First-principles data

DFT-r2SCAN predicts that trigonal IrPtZnO$_{6}$ (space group No. 163) has a shortest Ir–O bond length of 1.94 Å, a shortest Pt–O bond length of 2.00 Å and a shortest Zn–O bond length of 2.12 Å.
DFT-r2SCAN gives orthorhombic Zn$_{2}$Pt (space group No. 63) a minimum Zn–Zn interatomic distance of 2.64 Å and a shortest Pt–Zn bond length of 2.65 Å.
r2SCAN+rVV10 gives Rb4CrSe4 (space group P42/nmc) a shortest Cr–Se bond length of 2.33 Å and a shortest Rb–Se bond length of 3.47 Å.
r2SCAN+rVV10 predicts that tetragonal CdAgCsTe$_{2}$ (space group No. 119) has a shortest Ag–Te bond length of 2.89 Å, a shortest Cd–Te bond length of 2.89 Å and a shortest Cs–Te bond length of 3.90 Å.
DFT-r2SCAN gives MgAl (space group Cmcm) a minimum Al–Al interatomic distance of 2.73 Å and a shortest Mg–Al bond length of 2.91 Å.
r2SCAN+rVV10 gives tetragonal Zn$_{2}$SbBr (space group No. 122) a shortest Zn–Sb bond length of 2.54 Å and a shortest Zn–Br bond length of 2.71 Å.
r2SCAN+rVV10 predicts that monoclinic GdS$_{2}$H$_{2}$Cl (space group No. 11) has a shortest H–S bond length of 1.34 Å and a shortest Gd–Cl bond length of 2.87 Å.
r2SCAN+rVV10 gives monoclinic NpRb$_{2}$SbTe$_{4}$ (space group No. 10) a shortest Sb–Te bond length of 3.12 Å, a shortest Np–Te bond length of 3.16 Å and a shortest Rb–Te bond length of 3.61 Å.
r2SCAN+U predicts that tetragonal Cu$_{2}$GdNaF$_{8}$ (space group No. 97) has a shortest Cu–F bond length of 1.90 Å, a shortest Gd–F bond length of 2.31 Å and a shortest Na–F bond length of 2.40 Å.
DFT-r2SCAN gives tetragonal Ga$_{3}$Ni$_{4}$Y$_{2}$Ge (space group No. 115) a shortest Ni–Ga bond length of 2.35 Å, a shortest Ni–Ge bond length of 2.38 Å and a shortest Y–Ni bond length of 3.10 Å.
DFT-r2SCAN gives tetragonal PdRhNi (space group No. 107) a shortest Ni–Rh bond length of 2.54 Å and a shortest Ni–Pd bond length of 2.63 Å.
r2SCAN+rVV10 gives monoclinic NpAg$_{2}$Rb$_{2}$Te$_{4}$ (space group No. 12) a shortest Ag–Te bond length of 2.81 Å, a shortest Np–Te bond length of 3.06 Å and a shortest Rb–Te bond length of 3.62 Å.
r2SCAN+rVV10 predicts that rhombohedral Cs$_{8}$H$_{3}$Br$_{4}$Cl (space group No. 166) has a shortest Cs–H bond length of 3.28 Å, a shortest Cs–Cl bond length of 3.39 Å and a shortest Cs–Br bond length of 3.51 Å.
DFT-r2SCAN gives Nb (space group Im-3m) a minimum Nb–Nb interatomic distance of 2.86 Å.
DFT-r2SCAN gives rhombohedral Sc$_{8}$Ge$_{3}$PTe$_{4}$ (space group No. 166) a shortest Sc–P bond length of 2.70 Å, a shortest Sc–Ge bond length of 2.71 Å and a shortest Sc–Te bond length of 2.97 Å.
DFT-r2SCAN gives monoclinic Cr$_{3}$FrS$_{5}$ (space group No. 12) a shortest Cr–S bond length of 2.36 Å and a shortest Fr–S bond length of 3.44 Å.
DFT-r2SCAN predicts that hexagonal SnIrCa (space group No. 189) has a shortest Ir–Sn bond length of 2.74 Å and a shortest Ca–Ir bond length of 2.97 Å.
r2SCAN+rVV10 predicts that monoclinic RhRb$_{2}$Cl$_{4}$F$_{2}$ (space group No. 12) has a shortest Rh–F bond length of 1.92 Å, a shortest Rh–Cl bond length of 2.32 Å and a shortest Rb–F bond length of 2.86 Å.
r2SCAN+U gives monoclinic NpPbNa$_{2}$Cl$_{8}$ (space group No. 10) a shortest Np–Cl bond length of 2.61 Å, a shortest Na–Cl bond length of 2.70 Å and a shortest Pb–Cl bond length of 2.77 Å.
DFT-r2SCAN predicts that tetragonal AuPdCaSi$_{2}$ (space group No. 119) has a minimum Si–Si interatomic distance of 2.34 Å, a shortest Au–Si bond length of 2.50 Å, a shortest Pd–Si bond length of 2.50 Å and a shortest Ca–Si bond length of 3.24 Å.
DFT-r2SCAN gives hexagonal ZrSc$_{3}$ (space group No. 194) a shortest Sc–Zr bond length of 3.21 Å.
r2SCAN+U predicts that triclinic Fe$_{3}$Li$_{9}$O$_{2}$F$_{14}$ (space group No. 2) has a shortest Li–F bond length of 1.87 Å, a shortest Fe–O bond length of 1.88 Å and a shortest Fe–F bond length of 1.93 Å.
r2SCAN+U+rVV10 gives RbPbTiCl6 (space group P1) a shortest Ti–Cl bond length of 2.36 Å, a shortest Pb–Cl bond length of 2.78 Å and a shortest Rb–Cl bond length of 3.19 Å.
DFT-r2SCAN predicts that monoclinic NaAgS$_{2}$O$_{3}$·H$_{2}$O (space group No. 7) has a shortest H–O bond length of 0.97 Å, a shortest S–O bond length of 1.46 Å, a minimum S–S interatomic distance of 2.07 Å, a shortest Na–O bond length of 2.30 Å and a shortest Ag–S bond length of 2.50 Å.